Simulation summary

| compound | case | functional | remark | Si 2p3/2 CLS (reference: Si bonded to 3 H and N in SiH3(NiPr2) gas, WF of the adsorbate-free surface added) [eV] | final-state (screening) part of the Si 2p3/2 shift (relative to Si bonded to 3 H and N in gaseous SiH3(NiPr2), after adding the adsorbate-free surface's work function) [eV] |
|---|---|---|---|---|---|
| bare Ir(111) slab | Si atom (in a molecule with no bond to the surface; bonded to 3 H and N) of intact adsorbed SiH3(NiPr2), θ = 0.98 nm⁻² | r2SCAN ΔSCF on r2SCAN+rVV10 geometries | not checked against measurements; at best metastable, as a reacted form is lower; the hole is probably overscreened in this small cell | -0.31 | -1.03 |